Simulation summary

Compound	Symmetry	Case	Theory	Remark	Result
Hg2MnZnS2Se2	P1	+3% biaxial strain in the (001) plane, other dimensions held	r2SCAN+rVV10	-	largest atomic spin magnetic moment 4.431 μ_B
HfSi2GeO8	Cmmm	-	r2SCAN meta-GGA	without LO-TO splitting	ω_max(Γ) 909 cm-1